Computed values

1. bare tetragonal SrTiO3(001), TiO2-ended, ordered monolayer of the carboxylic acid C9H18O2 (R-COOH → RCOO* + H*, R = octyl, H* on a surface anion): BEEF-vdW on rev-vdW-DF2 geometries (remark: this kind of calculation missed its lab check) optimal packing density in terms of energy per molecule, comparing 3.3 and 4.95 3.30 molecules/nm²